Simulation summary

monoclinic Ga2O3 (β phase, C2/m) with a substitutional P density of 6.3×10²⁰/cm³ (1.67% of the Ga lattice sites), neutral dopant in a periodic supercell, site coordinated by 4 O, undoped r2SCAN lattice parameters, Cs site symmetry, without SOC; LAK on r²SCAN geometries (remark: the same calculation in HSE06 missed its lab check); rigid-band optical effective mass of the undoped host along the a axis at the same electron density 0.468 m_0; m*_opt along b (rigid-band model of the undoped host at the same electron density) 0.453 m_0; conductivity effective mass normal to a and b for the undoped host with rigid bands filled to the same electron concentration 0.449 m_0